Computed values

* TaFeB2 in No. 62: r2SCAN (remark: metallic, and in good metals electrons carry most of the heat) K/μ 1.39, longitudinal elastic wave velocity (vl) 6.97 km/s, transverse acoustic velocity 4.22 km/s, average sound speed v_avg 4.67 km/s, Debye temperature (ΘD) 652 K, κ_min 1.9 W/(m·K)
* AgTaO2F2 in P21/m: r2SCAN K/μ 3.03, longitudinal elastic wave velocity (vl) 3.80 km/s, transverse acoustic velocity 1.82 km/s, average sound speed v_avg 2.05 km/s, Debye temperature (ΘD) 251 K, κ_min 0.70 W/(m·K)